Simulation summary

According to r2SCAN, K3CuZn2As3 (P-62m, No. 189) has a formation energy of -0.50 eV/atom.
According to r²SCAN+rVV10, Gd2SbAs (R-3m, No. 166) has a formation energy of -1.54 eV/atom.
At the r²SCAN+U level, RbMnF4 (Pbam, No. 55) shows a calculated band gap of 1.76 eV.
At the diffusion Monte Carlo on cohesion (with LDA's fixed nodes, against r²SCAN+rVV10) level, (C3H7ON)(CH4ON2)3 (P-1) shows a correction by diffusion Monte Carlo to the cohesive energy of -0.02 eV per atom.
At the r2SCAN level, Pb2TeO6 (P312) shows a formation energy of -1.13 eV/atom.
At the PBE level, Eu2O(O2)2 (P-3m1, No. 164) shows a formation energy of -1.66 eV/atom.
According to PBE, Ti3Pd4Sb4 (P-43m, No. 215) has a volume of 21.6 Å³/atom.
According to r²SCAN+rVV10, CuHgSbTeSe2 (Cmc21) has a formation energy of -0.14 eV/atom.